Computed values

We ran r²SCAN on BeSi30N40 [Pm, monoclinic] and found that its formation energy per atom is -1.23 eV atom⁻¹.
When CaAg2CrO5 [I4/mcm, tetragonal] is calculated with GGA-PBEsol, the formation energy per atom is -1.48 eV atom⁻¹.
When Sr32PbGe7N32 (021) [C2, monoclinic] is calculated with r²SCAN (remark: may be polar), the surface energy σ is 0.73 J/m2.
We ran r²SCAN on KB4CN3 [Pmm2, orthorhombic] and found that its V/N is 13.4 Å³/atom.